elementary step Ru(acac)3(ads) → Ru(CH3C(O)CHC(CH2)O)(acac)2(ads) + H(ads) on H-precovered Ru(10-15) (8.9 H/nm²), 1.69 nm² cell, acac: acetylacetonate; harmonic transition-state theory on rev-vdW-DF2 (remark: this method missed its lab check on clean surfaces' barriers; may be too fast, as any rise to the separated fragments isn't counted); log10 of the forward rate constant in s⁻¹ (200 °C) 11.8; log10 of the forward rate constant in s⁻¹ (300 °C) 11.9; log10 of the forward rate constant in s⁻¹ (400 °C) 12.0; log10 of the reaction probability per collision from the gas (300 °C, if the layer doesn't block it) 0.0
reaction MoH2(EtCp)2* → MoH2(cyclo[C(CHCH3)CHCHCHCH])(EtCp)* + H* on Mo(110) precovered with 9.1 O per nm², 1.75 nm² cell; harmonic transition-state theory on RPBE//rev-vdW-DF2 (remark: an adsorbate's ring lies on the surface, and has nearly left its metal; may be too fast, as any rise to the separated fragments isn't counted); log10 of the forward rate constant in s⁻¹ (200 °C) 5.8; log10 of the forward rate constant in s⁻¹ (300 °C) 6.9; log10 of the forward rate constant in s⁻¹ (400 °C) 7.6
CH3CO* dissociation to CH3C* + O* at the (100) surface of rhodium; harmonic transition-state theory on r2SCAN+rVV10//rev-vdW-DF2 (remark: the same calculation in rev-vdW-DF2 missed its lab check on barriers); log10 of the forward rate constant in s⁻¹ (200 °C) 2.5; log10 of the forward rate constant in s⁻¹ (300 °C) 4.3; log10 of the forward rate constant in s⁻¹ (400 °C) 5.6; log10 of the backward rate constant in s⁻¹ (300 °C, per site at unit coverages) 1.5
the reaction Hf(CH3O)(MeCp)2(CH3)* → Hf(CH3O)(MeCp)(CH3)* + (MeCp)* on Hf/N-terminated HfN(100); harmonic transition-state theory on optB88-vdW//rev-vdW-DF2 (remark: the same calculation in rev-vdW-DF2 missed its lab check on barriers; only an estimate, as no saddle converged); log10 of the forward rate constant in s⁻¹ (200 °C) 9.9; log10 of the forward rate constant in s⁻¹ (300 °C) 10.5; log10 of the forward rate constant in s⁻¹ (400 °C) 10.9; log10 of the backward rate constant in s⁻¹ (300 °C, per site at unit coverages) 1.0; log10 of the reaction probability per collision from the gas (300 °C) 0.0
formation of Ir* and C2H4* from Ir(C2H4)* on Ir(111) precovered with 5.8 × 10¹⁴ N atoms/cm², 1.03 nm² cell; harmonic transition-state theory on RPBE//rev-vdW-DF2 (remark: the surface itself rearranges; only an estimate, as no saddle converged); log10 of the forward rate constant in s⁻¹ (200 °C) -13.2; log10 of the forward rate constant in s⁻¹ (300 °C) -8.9; log10 of the forward rate constant in s⁻¹ (400 °C) -5.8; log10 of the backward rate constant in s⁻¹ (300 °C, per site at unit coverages) 1.7
reaction Si2Cl6* → SiCl2SiCl3* + Cl* on Si-terminated tetragonal MoSi2(112) precovered with 3.0 (Cp) per nm², 1.65 nm² cell; harmonic transition-state theory on optB88-vdW//rev-vdW-DF2 (remark: the same calculation in rev-vdW-DF2 missed its lab check on clean surfaces' barriers; the layer rearranges into a higher form than its reference, and a lower one may exist; the search may have missed a lower arrangement of the layer; may be too fast, as any rise to the separated fragments isn't counted); log10 of the forward rate constant in s⁻¹ (200 °C) 3.5; log10 of the forward rate constant in s⁻¹ (300 °C) 5.2; log10 of the forward rate constant in s⁻¹ (400 °C) 6.3; log10 of the reaction probability per collision from the gas (300 °C, if the layer doesn't block it) -4.7
SiH3Cl* → SiH3* + Cl* step on Ni/Si-terminated NiSi(111) carrying 1.9 preadsorbed N,N'-dimethylacetamidinate (Me-amd) ligands per nm², 1.54 nm² cell, Me-amd: N,N'-dimethylacetamidinate; harmonic transition-state theory on r2SCAN+rVV10//rev-vdW-DF2 (remark: the same calculation in rev-vdW-DF2 missed its lab check on clean surfaces' barriers; an adsorbed state may be short-lived; the saddle has no imaginary mode on a rigid slab; the layer rearranges into a higher form than its reference, and a lower one may exist; the search may have missed a lower arrangement of the layer; a lower path, on which other bonds change too, may exist; the barrier may be too low, as DFT didn't follow the whole path; getting through the layer probably has a higher barrier); log10 of the forward rate constant in s⁻¹ (200 °C) 7.3; log10 of the forward rate constant in s⁻¹ (300 °C) 8.0; log10 of the forward rate constant in s⁻¹ (400 °C) 8.4
reaction Al(CH3CH(CH2)CH3)I* → AlI* + CH3CH(CH2)CH3* on Al/Cu-terminated θ-CuAl2(101); harmonic transition-state theory on rev-vdW-DF2 (remark: this method missed its lab check on barriers); log10 of the forward rate constant in s⁻¹ (200 °C) 3.5; log10 of the forward rate constant in s⁻¹ (300 °C) 5.1; log10 of the forward rate constant in s⁻¹ (400 °C) 6.2; log10 of the backward rate constant in s⁻¹ (300 °C, per site at unit coverages) 6.4